Calculated properties

| Crystal | Case | Method | Remark | Transition level above valence band of GaN (+3/+1) [eV] | Transition level above valence band of GaN (+1/0) [eV] | Transition level above valence band of GaN (0/-1) [eV] |
|---|---|---|---|---|---|---|
| SiO₂/GaN(11̄00) interface with a nearby nitrogen vacancy | 4.4 Å from interface 1 on the GaN side, site with 4 Ga neighbors | HISS | one site in one model; the same calculation in HSE06 missed its lab check | 0.77 | 3.43 | 3.58 |